## trigonal Ni(OH)2 [P-3m1, no. 164]
r2SCAN+U+rVV10 results
magnetic moment: 0.00 μB/atom